crystal & space group & functional & remark & AgCu$_2$I$_4$–AgAu$_2$I$_4$ mixing energy (I$\bar{4}$ endmembers as reference) [meV/atom] \\
\hline
monoclinic AgCuAuI$_4$ & C2 & OFR2 & doubtful: it includes the strain energy of another functional's geometry & -2.923 \\